Calculated properties

According to HSE06 on r2SCAN geometries, a Zn atom (bonded to 4 O; to 5 O without the defect; 2.39 Å from the defect) at an O vacancy holding one H (charge -1; as H on metal; the missing O was bonded to 2 Ga and 2 Zn; nearest metals Ga at 1.1 Å, Ga at 1.7 Å, Zn at 2.3 Å, Zn at 2.4 Å and Zn at 3.5 Å) in a-GaZnO (Ga:Zn = 1:1) (remark: such values missed their lab check; a learned potential made the glass; metals trap two of the electrons) has a quadrupole coupling C_Q of ⁶⁷Zn of 14.3 MHz. According to LAK on r2SCAN geometries, a Zn atom (bonded to 5 O; 3.16 Å from the defect) at interstitial H (charge +1; as a hydroxyl; nearest metals Ga at 2.4 Å, Zn at 2.5 Å, In at 2.6 Å, In at 3.1 Å and Zn at 3.1 Å) in amorphous InGaZnO4 generated with a cooling rate of 3 K/ps (remark: such values missed their lab check; a learned potential made the glass) has a quadrupole coupling C_Q of ⁶⁷Zn of -33.2 MHz. At the r2SCAN with semicore states level, a Zn atom (bonded to 5 O at 2.00 to 2.22 Å) in a-InZnO (In:Zn = 1:2) (defect-free, quenched sample 7) (remark: such values missed their lab check; a learned potential made the glass) shows a quadrupole coupling C_Q of ⁶⁷Zn of 11.2 MHz. At the r²SCAN level, a Zn atom (bonded to 4 O; 3.36 Å from the defect) at an O vacancy holding two H (charge 0; as two H on metals; the missing O was bonded to 1 Ga and 3 Zn; nearest metals Ga at 1.7 Å, Zn at 2.2 Å, Zn at 2.4 Å, Zn at 2.5 Å and Zn at 3.3 Å) in amorphous Ga-Zn oxide (Ga:Zn = 1:2) (remark: such values missed their lab check; a learned potential made the glass; includes a lasting rearrangement of the glass) shows a quadrupole coupling C_Q of ⁶⁷Zn of 25.2 MHz and a field-gradient asymmetry η of 0.20. At the HSE06 on r2SCAN geometries level, a Zn atom (neighbours O at 1.99, 1.99, 2.01 and 2.48 Å; H at 1.71 Å; nearest metal Ga at 2.82 Å; 1.71 Å from the defect) at interstitial H (charge -1; as H on metal; nearest metals Zn at 1.7 Å, Ga at 1.7 Å, Zn at 2.5 Å, Ga at 2.9 Å and Ga at 3.1 Å) in a-GaZnO (Ga:Zn = 5:1) (remark: such values missed their lab check; a learned potential made the glass; usually not the lowest form at this charge) shows a quadrupole coupling C_Q of ⁶⁷Zn of 19.3 MHz and a field-gradient asymmetry η of 0.54. At the LAK on r2SCAN geometries level, a Zn atom (bonded to 5 O; 3.64 Å from the defect) at interstitial H (charge -1; as a hydroxyl; nearest metals Zn at 2.5 Å, Zn at 2.5 Å, Zn at 3.3 Å, Zn at 3.4 Å and Zn at 3.6 Å) in a-GaZnO (Ga:Zn = 1:5) (remark: such values missed their lab check; a learned potential made the glass; it may ionize in a larger cell; metals trap two of the electrons, and in HSE06 such forms are almost never as stable as charge +1) shows a quadrupole coupling C_Q of ⁶⁷Zn of -30.0 MHz. At the HSE06 on r2SCAN geometries level, a Zn atom (with a share of the trapped electrons; neighbours O at 1.90, 1.97 and 2.03 Å; nearest metal Ga at 2.46 Å; 1.51 Å from the defect) at an O vacancy (charge 0; the missing O was bonded to 2 Ga and 1 Zn; nearest metals Zn at 1.5 Å, Ga at 1.6 Å, Ga at 1.8 Å, Ga at 3.1 Å and Ga at 3.3 Å) in amorphous Ga-Zn oxide (Ga:Zn = 2:1) (remark: such values missed their lab check; a learned potential made the glass; the sign means little, as η is near 1) shows a quadrupole coupling C_Q of ⁶⁷Zn of 15.8 MHz and a field-gradient asymmetry η of 0.98. At the LAK on r2SCAN geometries level, a Zn atom (bonded to 4 O and 1 H; to 4 O without the defect; 2.11 Å from the defect) at interstitial H (charge -1; as H on metal; nearest metals Zn at 1.7 Å, Zn at 1.7 Å, Zn at 2.1 Å, Zn at 2.6 Å and In at 3.1 Å) in amorphous In-Zn oxide (In:Zn = 1:5) (remark: such values missed their lab check; a learned potential made the glass; usually not the lowest form at this charge) shows a quadrupole coupling C_Q of ⁶⁷Zn of 22.4 MHz. According to HSE06 on r2SCAN geometries, a Zn atom (bonded to 3 O; to 4 O without the defect; 2.48 Å from the defect) at an O vacancy (charge 0; the missing O was bonded to 1 In and 3 Zn; nearest metals In at 1.7 Å, Zn at 1.8 Å, Zn at 2.1 Å, Zn at 2.5 Å and In at 3.3 Å) in a-InZnO (In:Zn = 1:3) (remark: such values missed their lab check; a learned potential made the glass; it may ionize in a larger cell) has a quadrupole coupling C_Q of ⁶⁷Zn of 54.6 MHz. According to HSE06 on r2SCAN geometries, a Zn atom (bonded to 4 O; 2.35 Å from the defect) at interstitial H (charge +1; as a hydroxyl; nearest metals Zn at 2.3 Å, Zn at 2.4 Å, Zn at 2.6 Å, In at 2.8 Å and Zn at 3.0 Å) in amorphous In-Ga-Zn-O (In:Ga:Zn = 5:1:3) (remark: such values missed their lab check; a learned potential made the glass; the sign means little, as η is near 1) has a quadrupole coupling C_Q of ⁶⁷Zn of -22.7 MHz. According to r²SCAN, a Zn atom (bonded to 4 O; 3.15 Å from the defect) at interstitial H (charge -1; as H on metal; nearest metals In at 1.8 Å, Zn at 2.6 Å, In at 3.1 Å, Zn at 3.1 Å and Zn at 3.1 Å) in a-InZnO (In:Zn = 1:1) (remark: such values missed their lab check; a learned potential made the glass; usually not the lowest form at this charge) has a quadrupole coupling C_Q of ⁶⁷Zn of 22.0 MHz and a field-gradient asymmetry η of 0.53. At the LAK on r2SCAN geometries level, a Zn atom (bonded to 5 O; 2.53 Å from the defect) at interstitial H (charge -1; as a hydroxyl; nearest metals Zn at 2.4 Å, Zn at 2.5 Å, In at 2.7 Å, In at 2.8 Å and In at 3.0 Å) in a-InZnO (In:Zn = 2:1) (remark: such values missed their lab check; a learned potential made the glass; metals trap two of the electrons, and in HSE06 such forms are almost never as stable as charge +1; includes a lasting rearrangement of the glass) shows a quadrupole coupling C_Q of ⁶⁷Zn of 23.0 MHz. According to r²SCAN, a Zn atom (bonded to 4 O; 3.40 Å from the defect) at interstitial H (charge -1; as a hydroxyl; nearest metals Zn at 2.5 Å, Zn at 2.6 Å, In at 2.7 Å, In at 2.8 Å and In at 3.1 Å) in amorphous In-Ga-Zn-O (In:Ga:Zn = 1:3:6) (remark: such values missed their lab check; a learned potential made the glass; metals trap two of the electrons, and in HSE06 such forms are almost never as stable as charge +1) has a quadrupole coupling C_Q of ⁶⁷Zn of -16.9 MHz and a field-gradient asymmetry η of 0.19. At the LAK on r2SCAN geometries level, a Zn atom (with a share of the trapped electrons; neighbours O at 1.94, 1.95 and 2.20 Å; nearest metal In at 2.61 Å; 4.12 Å from the defect) at interstitial H (charge -1; as a hydroxyl; nearest metals Ga at 2.4 Å, In at 2.5 Å, Ga at 2.7 Å, Zn at 2.7 Å and In at 2.7 Å) in amorphous In-Ga-Zn oxide (In:Ga:Zn = 2:1:1) (remark: such values missed their lab check; a learned potential made the glass; metals trap two of the electrons, and in HSE06 such forms are almost never as stable as charge +1; includes a lasting rearrangement of the glass; the sign means little, as η is near 1) shows a quadrupole coupling C_Q of ⁶⁷Zn of 24.2 MHz and a field-gradient asymmetry η of 0.89. According to HSE06 on r2SCAN geometries, a Zn atom (bonded to 4 O; 2.59 Å from the defect) at interstitial H (charge -1; as a hydroxyl; nearest metals Zn at 2.5 Å, Zn at 2.6 Å, Ga at 2.7 Å, In at 2.9 Å and Zn at 3.0 Å) in amorphous In-Ga-Zn-O (In:Ga:Zn = 1:1:2) (remark: such values missed their lab check; a learned potential made the glass; metals trap two of the electrons, and in HSE06 such forms are almost never as stable as charge +1; includes a lasting rearrangement of the glass) has a quadrupole coupling C_Q of ⁶⁷Zn of 11.9 MHz. According to r²SCAN, a Zn atom (bonded to 4 O; 3.65 Å from the defect) at interstitial H (charge -1; as H on metal; nearest metals Zn at 1.7 Å, Zn at 1.7 Å, Zn at 2.5 Å, Zn at 2.7 Å and In at 3.0 Å) in amorphous In-Ga-Zn-O (In:Ga:Zn = 2:1:3) (remark: such values missed their lab check; a learned potential made the glass; usually not the lowest form at this charge; includes a lasting rearrangement of the glass) has a quadrupole coupling C_Q of ⁶⁷Zn of 36.6 MHz and a field-gradient asymmetry η of 0.30. At the LAK on r2SCAN geometries level, a Zn atom (bonded to 5 O at 1.95 to 2.09 Å) in amorphous In-Ga-Zn oxide (In:Ga:Zn = 2:1:2) (defect-free, quenched sample 5) (remark: such values missed their lab check; a learned potential made the glass) shows a quadrupole coupling C_Q of ⁶⁷Zn of -6.2 MHz. According to HSE06 on r2SCAN geometries, a Zn atom (bonded to 4 O; 3.52 Å from the defect) at an O vacancy with one H 2.2 Å away (charge -1; as H on metal; the missing O was bonded to 2 In and 2 Ga; the metals nearest to the vacant site are In at 1.5 Å, Zn at 1.7 Å, In at 2.3 Å, Ga at 2.8 Å and Ga at 3.7 Å) in amorphous In-Ga-Zn-O (In:Ga:Zn = 4:2:3) (remark: such values missed their lab check; a learned potential made the glass; metals trap two of the electrons, and in HSE06 such forms are almost never as stable as charge +1) has a quadrupole coupling C_Q of ⁶⁷Zn of -22.3 MHz. According to HSE06 on r2SCAN geometries, a Zn atom (with a share of the trapped electrons; neighbours O at 1.86 and 2.01 Å; H at 2.00 Å; nearest metal In at 2.57 Å; 2.0 Å from the defect) at an O vacancy holding one H (charge -1; as H on metal; the missing O was bonded to 1 In and 3 Zn; nearest metals Zn at 1.7 Å, Zn at 1.9 Å, Zn at 2.0 Å, In at 2.4 Å and Zn at 3.6 Å) in amorphous In-Ga-Zn-O (In:Ga:Zn = 1:1:4) (remark: such values missed their lab check; a learned potential made the glass; it may ionize in a larger cell; metals trap two of the electrons, and in HSE06 such forms are almost never as stable as charge +1; includes a lasting rearrangement of the glass) has a quadrupole coupling C_Q of ⁶⁷Zn of -30.2 MHz and a field-gradient asymmetry η of 0.77.